First-principles data

* Cl2 H2 Zn1 [#131]: r²SCAN+rVV10 magnitude of e²qQ/h at the H site 0.223 MHz, highest ν_NQR(H) 0.168 MHz, zz component of the Cl electric-field-gradient tensor in its principal axis system -12.4 ×10²¹ V/m², asymmetry parameter η of the Cl EFG tensor 0.78, magnitude of e²qQ/h at the Cl site 24.4 MHz, highest ν_NQR(Cl) 13.4 MHz
* Ag1 Ba2 Pd1 [#123]: DFT (r2SCAN) magnitude of e²qQ/h at the Pd site 4.95 MHz, highest ν_NQR(Pd) 1.48 MHz, zz component of the Ag electric-field-gradient tensor in its principal axis system 1.99 ×10²¹ V/m², asymmetry parameter η of the Ag EFG tensor 0.00